DFT results

ωB97M-V//ωB97X-D3(BJ) gives gaseous Co(acac)2⁻ (triplet, anion of: bis(acetylacetonato)cobalt) (remark: a ground state's spin is unsure) a ΔE_elec (quintet − triplet) of 0.12 eV.

r2SCAN gives an O atom (bonded to 1 Ga and 2 Zn; 3.96 Å from the defect) at an O vacancy holding one H (charge +1; as H on metal; the missing O was bonded to 2 Ga and 1 Zn; nearest metals Zn at 2.0 Å, Ga at 2.5 Å, Ga at 3.3 Å, In at 3.6 Å and In at 3.7 Å) in low-density amorphous InGaZnO4 (4.75 g/cm³) (remark: not checked against measurements; a learned potential made the glass; includes a lasting rearrangement of the glass; without the cell's charged background, about 0.2 eV higher per unit of positive charge; with the core hole its sign may differ) an O 1s BE shift (initial state only) vs. mean O BE of the defect-free film of 0.08 eV and an initial-state contribution to the O 1s binding energy shift, referenced to the same atom with no defect present of -0.14 eV.

rev-vdW-DF2//r²SCAN+rVV10 predicts that aniline adsorbed on Si(100)-(2×1), with one Cl on each dimer atom (1.18 nm² cell) (remark: not checked against measurements) has an E_ads of the molecule (negative = bound) of -0.35 eV.

harmonic transition-state theory on r²SCAN+rVV10//rev-vdW-DF2 predicts that the ring-opening step cyclo[CHCHCHCHCHCHCHCH]* → CHCHCHCHCHCHCHCH* on the Cu(111) surface (remark: the same calculation in rev-vdW-DF2 missed its lab check on barriers; only an estimate, as no saddle converged) has a base-10 logarithm of the forward reaction rate constant in s⁻¹ at 200 °C of -7.9, a base-10 logarithm of the forward reaction rate constant in s⁻¹ at 300 °C of -4.2, a base-10 logarithm of the forward reaction rate constant in s⁻¹ at 400 °C of -1.6, a log10 k_r (s⁻¹) for the reverse reaction at 300 °C of 3.7 and a log10 of the reactive sticking probability at 300 °C of -0.3.

harmonic transition-state theory on RPBE//rev-vdW-DF2 gives the reaction NH2* + O* → NH* + OH* on Ni-terminated δ-Ni2Si(100) (axes b < a < c) (remark: a lower minimum lies just before the saddle) a common logarithm of the rate constant of the forward reaction in s⁻¹ per site, at 200 °C and unit coverages of 4.7, a common logarithm of the rate constant of the forward reaction in s⁻¹ per site, at 300 °C and unit coverages of 6.3 and a common logarithm of the rate constant of the forward reaction in s⁻¹ per site, at 400 °C and unit coverages of 7.4.

transition-state theory on r²SCAN+rVV10 predicts that one H2O molecule in amorphous SiO2 structure of typical density obtained via bond-switching moves (at one cell's bottleneck, in a ring of 7 Si and 7 O atoms, centred 2.33 Å from the nearest atom of the undisturbed glass, closest contact H to O 1.80 Å) (remark: not checked against measurements; the glass is a bond-switching model; uncertain by an order of magnitude or more; a real film may be far more permeable) has a decimal logarithm of the permeability P (mol m⁻¹ s⁻¹ Pa⁻¹) of that simulation cell in the dilute-gas limit at 200 °C of -19.0, a decimal logarithm of the permeability P (mol m⁻¹ s⁻¹ Pa⁻¹) of that simulation cell in the dilute-gas limit at 400 °C of -17.8 and a decimal logarithm of the permeability P (mol m⁻¹ s⁻¹ Pa⁻¹) of that simulation cell in the dilute-gas limit at 900 °C of -16.5.

PBEsol (partly with r²SCAN force constants) + T-matrix and Boltzmann transport predicts that the As_O defect in β-gallium oxide (threefold (two tetrahedral Ga neighbors) O site, charge +1, no free-carrier scattering, 1e20 defects/cm³, averaged over directions) (remark: the same calculation in r2SCAN missed its lab check on dopants that give free carriers; the defect's scattering is probably a little low; probably a little high, from the phonon mesh) has a lattice thermal conductivity reduction at 300 K of 25 % and a 1/κ_defective − 1/κ_pristine at 300 K of 20 m K/kW.

ωB97M-V//ωB97X-D3(BJ) predicts that the gas-phase dissociative electron attachment e⁻ + AuCl(CNMe) → Au(CNMe)⁻ (as loosely held pieces) + Cl (CNMe: methyl isocyanide) (remark: not checked against measurements; unsure, as CCSD(T) disagrees) has an E_th (thermochemical, 0 K) of 3.22 eV.

rev-vdW-DF2 gives the reaction SiCl3* → SiCl2* + Cl* on Mo(110) (remark: not checked against measurements) a surface reaction energy ΔE, each adsorbate in its own cell of -0.94 eV.

HSE06 (relaxed in HSE06) predicts that a single N-for-O substitution in an amorphous oxide with cation composition In:Ga:Zn = 4:2:3 (at an O site originally bonded to Ga at 1.80 Å, Zn at 1.89 Å, In at 2.14 Å) (remark: a learned potential made the glass; not checked against measurements, and a related check on crystals missed; one site in one model) has a correlation energy U of -0.27 eV.

PBEsol ΔSCF on HSE06 geometries predicts that an O atom (bonded to 1 Si at 1.59 Å and 1 Ga at 1.82 Å with an angle of 157°; 1.0 Å into the β-Ga2O3 from the interface) in a stack of a-SiO2/β-Ga2O3(010) (remark: atoms' shifts narrowly missed their lab check; one small model of the interface) has an O 1s core-level shift relative to the mean binding energy inside the β-Ga2O3 of -0.83 eV, an initial-state part of the O 1s shift (relative to the mean line inside the β-Ga2O3) of -1.45 eV and a final-state (screening) part of the O 1s shift (relative to the mean line inside the β-Ga2O3) of 0.62 eV.

PBEsol gives CaTiO3 (perovskite, 8 f.u. cell, 5 Sn in place of Ti) (one quasi-random cell, stress-free) (remark: not checked against measurements) an energy with respect to 0.375 CaTiO3 + 0.625 CaSnO3 in their perovskite phases of 37.7 meV per formula unit.